* PdCu2 (I4/mmm), (001) surface plane, thickness t = 13.4 Å: DFT-PBEsol work function 4.55 eV
* Ti2ZnAl3, film with its surfaces parallel to the (100) planes, slab thickness of about 8 Å, indexed in the ordered cell, Al atoms nearest the surface replaced with In: WC work function 4.08 eV
* Ca6PdBi2 (P-62m), (10-10) surface plane, thickness t = 21.7 Å: optB88-vdW work function 3.06 eV
* Sr8N4O (F-43m), (001) surface plane, thickness t = 16.2 Å: DFT-PBEsol work function 2.61 eV
* K5CuSb2 (R-3m), (10-10) surface, 5.1 Å film: DFT-PBEsol work function 1.93 eV
* Ti2C (Pnma), (100) surface, 5.0 Å film: r2SCAN+D3(BJ)-ATM work function 2.82 eV
* SrPtCuAl5 (Imm2), (010) surface plane, thickness t = 18.2 Å: DFT-HSE06 work function 3.88 eV
* LaY3In2, film with its surfaces parallel to the (110) planes, ~9 Å slab cut parallel to {10-10} of the hexagonal parent structure, with Al occupying the outermost In sites: DFT-PBEsol work function 3.50 eV